Computed values

A neutral H interstitial defect in SrCa3Au4 (P4/mmm, No. 123) (supercell size: 32 atoms) was studied in r2SCAN+SOC, where its density of states within about 0.4 eV of the Fermi level equals 0.524 states/eV per atom. Within BEEF-vdW, AgInTe2 (silver indium telluride) (Pmn21, No. 31) is found to have a density of states within about 0.4 eV of the Fermi level of 0.103 states/eV per atom. La substituting for Nb (7-fold site) in Nb5Se4 (I4/m, No. 87) (1 in every 15 substituted) was studied in r2SCAN, where its density of states within about 0.4 eV of the Fermi level equals 0.511 states/eV per atom. Within MS0, Pt substituting for Ni in Cr3Ni (Pm-3n, No. 223) (1 in every 8 substituted) is found to have a density of states within about 0.4 eV of the Fermi level of 1.319 states/eV per atom. Within r2SCAN, CaZn4Ge3 (P4/mmm, No. 123) is found to have a density of states within about 0.4 eV of the Fermi level of 0.169 states/eV per atom. Within r2SCAN, a neutral Hf vacancy in HfMnIr2Co2Al2 (P-4m2) (32-atom cell) is found to have a density of states within about 0.4 eV of the Fermi level of 0.311 states/eV per atom, a spin polarisation near the Fermi level of 14.72 %, a net spin moment of the cell of 24.35 μB and a largest spin moment on one atom of 3.545 μB. Sb substituting for Sn in TaFe2Sn (Fm-3m, No. 225) (1 in every 8 substituted) was studied in r2SCAN+rVV10 (remark: not the ground state), where its density of states within about 0.4 eV of the Fermi level equals 0.867 states/eV per atom, its spin polarisation near the Fermi level equals -55.74 %, its net spin moment of the cell equals 24.71 μB and its largest spin moment on one atom equals 2.027 μB. Neutral antisite In on the Ru sublattice in LaRuIn5 (P4/mmm, No. 123) (supercell size: 28 atoms) was studied in r2SCAN+SOC, where its density of states within about 0.4 eV of the Fermi level equals 0.405 states/eV per atom.